First-principles data

Crystal  Space group  System  Method  Closest Cr···Cr contact [Å]  Minimum interatomic distance r_min for Cr-Ti pairs [Å]  Minimum interatomic distance r_min for Cr-Si pairs [Å]  Closest Ti···Ti contact [Å]  Minimum interatomic distance r_min for Ti-Si pairs [Å]  Closest Si···Si contact [Å]
orthorhombic titanium disilicide (TiSi2)  Fddd  Cr randomly substituted for Ti, concentration 9% on the titanium sublattice, 2.9 per 100 sites overall  DFT-PBEsol  3.18  3.13  2.46  3.11  2.50  2.46